Computed values

| Compound | Symmetry | System | Method | Remark | Result |
|---|---|---|---|---|---|
| gaseous CF3CHO | - | name: trifluoroacetaldehyde | CCSD(T)//ωB97X-D3(BJ) | - | vertical ionization energy 11.67 eV; adiabatic ionization energy 11.19 eV; adiabatic electron affinity 0.38 eV |
| gas-phase dissociative electron attachment e⁻ + SiH3(Me-amd) → SiH2(Me-amd)⁻ + H | - | Me-amd: N,N'-dimethylacetamidinato | ωB97M-V//ωB97X-D3(BJ) | not checked against measurements | thermochemical threshold energy at 0 K 2.31 eV |
| the reaction N2H4* → 2 NH2* on Mo(110) precovered with 6.2 Br per nm² | - | 1.12 nm² cell | optB88-vdW//rev-vdW-DF2 | not checked against measurements | reaction energy (each species adsorbed separately) -2.60 eV |
| clean (0001) facet of Ru | - | reaction SiH2(NEt2)2 → SiH(NEt2)2* + H* (SiH2(NEt2)2 = bis(diethylamino)silane) at a full inhibitor layer of aniline (bound by aniline → C6H6N* + ½ H2; 1.9 per nm²), less one molecule per cell,, at a gas pressure of 10 Pa, in a 1.57 nm² simulation cell | transition-state theory on r2SCAN+rVV10 | not checked against measurements; from a constrained structure, not a true saddle; with estimated vibrations | log10 of the net rate per site in s⁻¹, ignoring competing reactions (150 °C) 4.3; log10 of the net rate per site in s⁻¹, ignoring competing reactions (250 °C) 4.2; log10 of the net rate per site in s⁻¹, ignoring competing reactions (350 °C) 4.2 |
| amorphous InGaZnO₄ with a low mass density of 4.75 g cm⁻³ | - | Ga atom (bonded to 4 O at 1.83 to 1.87 Å) (the higher in coupling of 2 such), melt-quench model no. 6, without defects | r2SCAN with semicore states | such values missed their lab check; a learned potential made the glass | quadrupole coupling C_Q of ⁷¹Ga 18.6 MHz |
| second intermediate in the aqueous cleavage of the Si-N bond of Si(NH2)2F-NHSiH3 (a cluster model of silicon nitride) by water (helped by acetic acid) | - | 3 further explicit waters, etchant at 1 mol/L, associative path; at this point: adduct | ωB97M-V/SMD//B3LYP-D4 | - | Si-N Wiberg bond order (bond to the leaving group) 0.76; intrinsic atomic orbital charge on the central Si 1.81 e; intrinsic atomic orbital charge on the leaving N -1.19 e; Si-O Wiberg bond order (new bond) 0.67 |
| gas-phase dissociation SnMe(OH)3 → Sn(OH)3 + CH3 | - | - | B2GP-PLYP-D3(BJ)//ωB97X-D3(BJ) | not checked against measurements | bond dissociation energy at 0 K 2.88 eV |
| gas-phase ion-pair formation e⁻ + WF6(NHMe2) → WF6⁻ + HNMe2⁺ + e⁻ | - | - | B2GP-PLYP-D3(BJ)//ωB97X-D3(BJ) | not checked against measurements | thermochemical threshold energy at 0 K 5.84 eV |
| elementary step Al(C₂H₅)₂* + * → Al(C₂H₅)* + C₂H₅* on Al-terminated Al₃Ti(110) | - | - | harmonic transition-state theory on rev-vdW-DF2 | this method missed its lab check on barriers; no saddle, as the path falls straight to the products | log10 of the forward rate constant in s⁻¹ (200 °C) 12.1; log10 of the forward rate constant in s⁻¹ (300 °C) 12.1; log10 of the forward rate constant in s⁻¹ (400 °C) 12.1; log10 of the backward rate constant in s⁻¹ (300 °C, per site at unit coverages) 11.9 |
| diamond cubic silicon | Fd3̄m | aluminum–gold defect pair (Al_Si–Au_Si), charge -1, spin 1/2, about Cs symmetry, nucleus: Si with 4 Si at 2.32 to 2.36 Å, 4.7 Å from the atom with the most spin, mean of 2 alike | PBEsol on HSE06 geometries | the isotropic part lacks core polarization | isotropic ²⁹Si hyperfine coupling a -11.9 MHz; axial ²⁹Si hyperfine coupling b (A∥ = a + 2b) -2.40 MHz |
| transition state of the gas-phase silylation MoCp(CO)2(NO) + SiH4 → Mo(SiH3)(CO)2(NO) + CpH | - | on the singlet surface | ωB97X-D3(BJ) | - | H-C distance (forming bond) 1.17 Å; H-C Mayer bond order (forming bond) 0.78 |
| SiMeCl3 adsorbed on bare W(110) | - | undissociated, 0.88 molecules/nm² | rev-vdW-DF2 | at best metastable, as a reacted form is lower in r2SCAN+rVV10 | shortest bond from adsorbate Cl to surface W 2.75 Å |
| the reaction PtCl2(CO)2(g) + 2 SiH3CH3(g) → PtSi(s) + SiCl2(g) + 2 CO(g) + 3 H2(g) + 2 CH3(g) | - | - | r2SCAN+rVV10//rev-vdW-DF2 | this method missed its lab check, putting depositions too far uphill | electronic reaction energy 3.89 eV; reaction free energy with each gas at 1 bar (200 °C) 0.27 eV; reaction free energy with each gas at 1 bar (300 °C) -0.38 eV; reaction free energy with each gas at 1 bar (400 °C) -1.04 eV |
| the transition state for diffusion of H into the Al-terminated RuAl(100) surface | - | the most weakly bound atom of an adsorbed layer of 9.8 H atoms/nm² (7 per cell), with the others left on the surface, between its most stable site up to 2.15 Å deep and that 2.15 to 4.3 Å deep | rev-vdW-DF2 | - | height of H above the clean surface's top atoms -0.84 Å; distance from H to the nearest Ru 1.65 Å; distance from H to the nearest Al 1.78 Å; distance from H to the nearest other H of the layer 3.01 Å; Bader charge of H -0.52 e |
| am-Al₂O₃ with a surface OH concentration of 7.2 per nm² | - | Si atom (bonded to 2 H and 2 Cl, and to O of the surface) of intact adsorbed SiH2Cl2, coverage 0.90 × 10¹⁴ cm⁻² | PBEsol ΔSCF on r2SCAN+rVV10 geometries | not checked against measurements; one small patch, and a learned potential made the glass; the surface is metastable, as it has a lower form; a bond of the surface opens | core-level Si 2p3/2 binding-energy shift (relative to Si bonded to 2 H and 2 Cl in gaseous SiH2Cl2) -1.56 eV |
| gaseous AlH2F | - | name: fluorodihydridoaluminium | r2SCAN-D4//ωB97X-D3(BJ) | - | adiabatic ionization energy 10.84 eV |